B3C2N3 (space group R-3c) was studied in r²SCAN+rVV10, where its formation energy equals -0.98 eV/atom. zinc-blende VN (space group F-43m) was studied in r2SCAN, where its formation energy equals -1.06 eV/atom. Measurements on VN (B1, Fm-3m) find a formation enthalpy of -217.3 kJ/mol, or -1.126 eV/atom. Within r2SCAN, CuNi4Pd5 (space group P4/mmm) is found to have a formation energy of -0.01 eV/atom. Within PBEsol, N2Nb3 (space group R-3c) is found to have a formation energy of -1.16 eV/atom. BiOS (space group P21/m) (without spin polarization) was studied in r²SCAN+rVV10, where its formation energy equals -0.97 eV/atom. Ga2MoO6 (space group P63/mmc) was studied in r2SCAN, where its formation energy equals -1.95 eV/atom. BaMnS5Sc2 (space group Pnnm) was studied in r²SCAN+U+rVV10, where its formation energy equals -2.06 eV/atom. BaSr6Ta4V2O21 (space group C2) was studied in r2SCAN, where its formation energy equals -3.21 eV/atom. Within r²SCAN+U, CrCuO4 (space group C2/c) is found to have a formation energy of -1.36 eV/atom. Mo2O14Tc3Th (space group R-3m) was studied in r²SCAN+U, where its formation energy equals -2.14 eV/atom. Within HSE06+D3, S12Sb2Sc2Sn3 (space group C2/m) is found to have a formation energy of -0.84 eV/atom. Within r2SCAN, Cu4O3Sr (space group P-1) is found to have a formation energy of -1.11 eV/atom. BiAl3Te6 (space group P-31c) was studied in r²SCAN+rVV10, where its formation energy equals -0.43 eV/atom. Cs2MgTe2 (space group P42/mcm) was studied in r²SCAN+rVV10, where its formation energy equals -1.25 eV/atom. GaNbMoO7 (space group P21) (no spin) was studied in r²SCAN+rVV10, where its formation energy equals -2.36 eV/atom. Within r²SCAN+U, Ni3O4Zn (space group R3m) is found to have a formation energy of -1.27 eV/atom.